Simulation summary

r²SCAN gives monoclinic CaCo3ZnAl in #10 (remark: without LO-TO splitting) an ω_max(Γ) of 361 cm-1.
r²SCAN predicts that monoclinic ordered AlSi0.25Ge0.75P in #8 has a unit-cell edge length a of 19.44 angstrom, a b-axis length of 3.900 angstrom, a c lattice constant of 6.753 angstrom, a density ρ of 3.121 g/cm^3, an average nearest-neighbour interatomic distance of 2.375 angstrom and a conventional unit-cell parameter β of 96.65 °.
GGA-PBEsol gives tetragonal In3P2As in #115 a Debye temperature from elastic constants of 273.1 K.
r²SCAN predicts that cubic YIn3N4 in #215 has a density ρ of 6.255 g/cm^3, an average nearest-neighbour interatomic distance of 2.186 angstrom, a unit-cell edge length a of 5.065 angstrom and a mean bond length at the In site for 4-fold coordination of 2.178 angstrom.
LDA predicts that cubic MgTiIrGa in #216 has a lowest ω_opt(Γ) (< 0 if imaginary) of 160.5 cm-1.
RPA@r2SCAN predicts that tetragonal strontium peroxide in #136 has a ΔHf of -2.07 eV atom⁻¹. In the lab, SrO2 (I4/mmm) shows a formation enthalpy of -633.4 kJ/mol (298 K).
BEEF-vdW gives tetragonal AgCuGa2Se4 in #121 (remark: without LO-TO splitting) an ω_max(Γ) of 240 cm-1.
SOGGA predicts that tetragonal LaCuAl3 in #107 has a density of states within about 0.2 eV of the Fermi energy of 0.275 states/eV per atom, a Drude plasma energy ħω_p averaged over directions of 4.269 eV, a ħω_p,ab of 4.500 eV, a free-carrier plasma energy in the c direction of 3.764 eV, an orientationally averaged ρλ figure of merit of 20.02 10⁻¹⁶ Ω m² and a resistivity–mean free path product in the basal plane of 18.57 10⁻¹⁶ Ω m².
r2SCAN+D3(BJ) predicts that orthorhombic ZrVNb2 in #44 has a net spin moment of 0.64 μB per atom.
GGA-PBEsol predicts that cubic Ti3Ru in #225 has a ΔHf of -0.29 eV atom⁻¹.
r²SCAN predicts that cubic Ca2PdAu in #225 has a unit-cell edge length a of 7.130 angstrom, a density ρ of 7.029 g/cm^3 and an average nearest-neighbour interatomic distance of 3.087 angstrom.
r2SCAN+D3(BJ)-ATM predicts that In5P2As2Sb in Cm (+1.6% uniaxial strain along [100]) has a volume of 28.5 A^3/atom.
PBEsol+D3 predicts that trigonal LuAl2Si2 in #164 (+1.6% biaxial strain in the (0001) plane) has a density of states within about 0.2 eV of the Fermi energy of 0.273 states/eV per atom, an E_strained − E_unstrained of 4.245 meV/atom and a mean in-plane normal stress in the tension-positive convention of 2.414 GPa.
r²SCAN predicts that monoclinic CdHg3Zn2Se6 in #8 has a density ρ of 6.745 g/cm^3, an average nearest-neighbour interatomic distance of 2.556 angstrom, a unit-cell edge length a of 22.17 angstrom, a b-axis length of 4.235 angstrom, a c lattice constant of 7.323 angstrom and a conventional unit-cell parameter β of 109.2 °.
GGA-PBEsol gives orthorhombic Ta5Cu in #65 an incompressibility of 201 GPa.
HSE predicts that tetragonal W2MoSi in #131 has a density of states within about 0.2 eV of the Fermi energy of 0.332 states/eV per atom.
PET-MAD-S 1.6 (machine-learned potential) predicts that Sc3AgZn3Si2 in P-62m has an incompressibility of 94 GPa.
rev-vdW-DF2 gives orthorhombic Hg2ZnSeTe2 in #44 (at 3 GPa) (remark: without LO-TO splitting) an ω_max(Γ) of 196 cm-1.
GGA-PBEsol predicts that Hg4CdS3Se2 in I4mm has a lowest ω_opt(Γ) (< 0 if imaginary) of 28.55 cm-1.
HSE gives tetragonal Al2Te4Se in #87 (remark: doubtful: it includes the strain energy of another functional's geometry) a ΔE_mix vs. I4/m Al2Se5 and I4/m Al2Te5 of 97.16 meV/atom.
r²SCAN gives YTiNi4Ga2 in P-6m2 an electron-phonon resistivity at 300 K of 32.6 μΩ·cm.
PET-MAD-S 1.6+D3(BJ) (machine-learned potential) predicts that monoclinic AuPS2 in #6 (+2% biaxial strain in the (100) plane) (remark: without LO-TO splitting) has an ω_max(Γ) of 552 cm-1.
PET-MAD-S 1.6 (machine-learned potential) gives monoclinic SrBiBS4 in #12 a highest zone-center phonon frequency of the computed cell of 906.8 cm-1.
PBEsol+D3 gives rhombohedral Ca4N2HI in #166 a ΔHf of -1.41 eV atom⁻¹.